{"formula": "Li3DyPd8Sn4", "sg": "Pm-3m, No. 221", "xc": "DFT-r2SCAN", "remark": "4f levels left out", "calculated energy gap [eV]": 0.00}
{"formula": "Ag2TeS3", "sg": "Cc, No. 9", "xc": "DFT-HSE06", "calculated energy gap [eV]": 1.95}
{"formula": "W2Al", "sg": "I4/mcm", "xc": "DFT-r2SCAN", "calculated energy gap [eV]": 0.00}
{"formula": "scheelite SrWO4", "xc": "DFT-HSE06", "calculated energy gap [eV]": 6.07}
{"formula": "tetragonal GeS2", "sg": "I-42d, No. 122", "xc": "G0W0 with spin-orbit coupling", "calculated energy gap [eV]": 4.05, "measured": "GeS2 (amorphous, glass): optical gap 3.2 eV (approximate)"}
{"formula": "Sc2VC2", "sg": "C2/c, No. 15", "xc": "DFT-r2SCAN", "calculated energy gap [eV]": 0.00}
{"formula": "BaBi2O6", "sg": "P-31m", "xc": "DD-RSH-CAM with spin-orbit coupling", "calculated energy gap [eV]": 4.20, "measured": "band gap 1.93 eV (PbSb2O6 type)"}
{"formula": "MgZnSe2", "sg": "I-42d", "xc": "DFT-HSE06", "calculated energy gap [eV]": 2.97}
{"formula": "Be2GeSiN4", "sg": "Pc, No. 7", "xc": "DFT-HSE06", "calculated energy gap [eV]": 6.05}
{"formula": "pyrochlore Sm2Zr2O7", "xc": "an optimally tuned hybrid", "remark": "4f levels left out", "calculated energy gap [eV]": 5.50}
{"formula": "HfOS", "sg": "P213", "xc": "DD-RSH-CAM with spin-orbit coupling", "calculated energy gap [eV]": 4.25}
{"formula": "PbZn3Ni36O40", "sg": "P-1, No. 2", "xc": "DFT-HSE06", "calculated energy gap [eV]": 2.61}